Computed values

Within PET-MAD-S 1.6 (machine-learned potential), neutral antisite Sb on the Te sublattice (site 2 of 3) in a sheet of Sb₄STe₅ (40-atom cell, from the pure elements) is found to have an E_form of 0.4 eV.
A neutral P vacancy in TbRu₄P₁₂ [Im3̄] (34-atom cell, from the pure elements) was studied in PBEsol, where its E_form equals 3.5 eV.
Neutral antisite Tl on the Pb sublattice in Tl₂PbHfSe₄ [C2/c] (32-atom cell, from the pure elements) was studied in PET-OMAD-S (machine-learned potential), where its E_form equals 0.6 eV.
A neutral S vacancy (next to 2 Al, 1 Cd and 1 Cu) in CuCdAlS₃ [Cm] (36-atom cell, from the pure elements) was studied in r²SCAN+SOC (remark: doubtful: it includes the strain energy of another functional's geometry), where its E_form equals 3.9 eV.
Within HSE06, neutral interstitial H in V₃AlC₂ [P6₃/mmc] (48-atom cell, from the pure elements) (remark: doubtful: it includes the strain energy of another functional's geometry) is found to have an E_form of 0.5 eV.
Within PBEsol, a neutral Ca vacancy in Ca₂ZnGa₇ [P4̄m2] (30-atom cell, from the pure elements) is found to have an E_form of 2.7 eV.
Within HSE06, a neutral Tl vacancy (6-fold site) in Tl₅Se₂I [I4/mcm] (32-atom cell, from the pure elements) (remark: doubtful: it includes the strain energy of another functional's geometry) is found to have an E_form of 1.1 eV.
Within PBEsol, neutral antisite Nb on the Rh sublattice in NbRhP [Pnma] (24-atom cell, from the pure elements) is found to have an E_form of 0.9 eV.
Within HSE06, neutral antisite Mg on the Rh sublattice in SrMg₂Rh [R3m] (32-atom cell, from the pure elements) (remark: doubtful: it includes the strain energy of another functional's geometry) is found to have an E_form of 1.9 eV.
A neutral Ba vacancy (14-fold site) in Ba₅Pd₂Bi [Fmmm] (32-atom cell, from the pure elements) was studied in vdW-DF3-opt2 (remark: doubtful: it includes the strain energy of another functional's geometry), where its E_form equals 0.7 eV.
Within SOGGA, a neutral Ga-on-Si antisite in BaGa3Si [I4mm] (45-atom cell, from the pure elements) (remark: doubtful: it includes the strain energy of another functional's geometry) is found to have an E_form of -0.3 eV.
Neutral antisite Cu on the Sb sublattice (site 3 of 3) in Sr₂AgCu₃Sb₄ [P4̄m2] (40-atom cell, from the pure elements) was studied in PET-MAD-S 1.6 (machine-learned potential), where its E_form equals 1.9 eV.
Within r²SCAN+SOC, neutral interstitial B in MoPd₆Zn [P4/mmm] (32-atom cell, from the pure elements) (remark: doubtful: it includes the strain energy of another functional's geometry) is found to have an E_form of 0.2 eV.
A neutral H interstitial in Ba4SrAu2O8 [I4/mmm] (60-atom cell, from the pure elements) was studied in PET-OMat-S+D3(BJ) (machine-learned potential), where its E_form equals 1.2 eV.
Neutral antisite vanadium on the Nb sublattice (site 2 of 2) in Nb₂WVS₈ [Pmm2] (24-atom cell, from the pure elements) was studied in r2SCAN (remark: doubtful: it includes the strain energy of another functional's geometry), where its E_form equals 0.1 eV.
A neutral Rh vacancy in LaMnRhGe₂ [I4̄m2] (30-atom cell, from the pure elements) was studied in PET-OMat-S (machine-learned potential), where its E_form equals 2.0 eV.
Within LDA, neutral interstitial Cu in In₂AlN₃ [Cm] (36-atom cell, from the pure elements) (remark: doubtful: it includes the strain energy of another functional's geometry) is found to have an E_form of 3.5 eV.
Within BEEF-vdW, a neutral Ta vacancy in TaPtTe₅ [P2₁/m] (28-atom cell, from the pure elements) (remark: doubtful: it includes the strain energy of another functional's geometry) is found to have an E_form of 2.9 eV.
A neutral Ir vacancy (site 4 of 5) in RuIr [Cm] (30-atom cell, Ir-rich) was studied in BEEF-vdW (remark: doubtful: it includes the strain energy of another functional's geometry), where its E_form equals 2.1 eV.
A neutral Zn vacancy in Sc₄AgZn₂Al [R3̄m] (32-atom cell, from the pure elements) was studied in r2SCAN, where its E_form equals 1.7 eV.
Within r²SCAN+D3(BJ), a neutral Li self-interstitial in Li₂MgTiO₄ [I4̄m2] (40-atom cell, from the pure elements) is found to have an E_form of 0.4 eV.
Within PET-OMat-S (machine-learned potential), a neutral K self-interstitial in K₅PdO₂Br [P4/mmm] (36-atom cell, from the pure elements) is found to have an E_form of 0.9 eV.
A neutral S vacancy in cubic Li₂S (48-atom cell, S-rich) was studied in PBEsol, where its E_form equals 4.7 eV.
Within HSE06, a neutral Sn vacancy in HfSnO₄ [I4̄m2] (30-atom cell, from the pure elements) (remark: doubtful: it includes the strain energy of another functional's geometry) is found to have an E_form of 12.2 eV.